| Crystal | Symmetry | System | Theory | Remark | Result |
|---|---|---|---|---|---|
| m-HfO$_{2}$ | - | nearest-neighbor C$_{\mathrm{O}}$–Si$_{\mathrm{Hf}}$ pair, charge -1, spin 1/2, on the O site with 4 Hf at a mean 2.20 Å, about C1 symmetry, nucleus: O with 1 Si at 1.66 Å and 2 Hf at 2.06 to 2.14 Å, 2.74 Å from the atom with the most spin | r2SCAN on HSE06 geometries | this charge is never the stable one | eQV_zz/h at the ¹⁷O nucleus -2.07 MHz; net unpaired spin inside the atomic Voronoi polyhedron 0.015 electrons |
| alpha-quartz SiO2 | P3221 | C on O's site next to interstitial K, net spin 1 μB at charge +2 and 2 μB at charge +1, in a metastable form at charge +1 | DD-r2SCAN | it has rearranged away from the named sites; one vibration describes it poorly; such values missed their lab check | Huang–Rhys factor S for relaxation in charge state +2 from the geometry of charge state +1 47; energy of the effective phonon mode at charge +2, 1D configuration coordinate for the +2/+1 transition 46 meV; Huang–Rhys factor S for relaxation in charge state +1 from the geometry of charge state +2 250; energy of the effective phonon mode at charge +1, 1D configuration coordinate for the +2/+1 transition 20 meV; emission FWHM at 0 K for electron capture in charge state +2 0.73 eV |
| reaction Ru(EtCp)(dmpd)* → Ru(CH3C(CH2)CHC(CH2)CH2)(EtCp)* + H* on Ru(10-15) precovered with 11.8 H per nm² | - | 1.69 nm² cell, dmpd: 2,4-dimethylpentadienyl | RPBE//rev-vdW-DF2 | the reactant is unbound in this method, so this means little | energy barrier for the surface reaction from the adsorbed initial state 0.92 eV |